Q: What does PBEsol give for Si: silicon with 1 As and 1 C added, and 3 Si removed, structure 48d9d9?
A: The energy referenced to the starting point is -0.46 eV.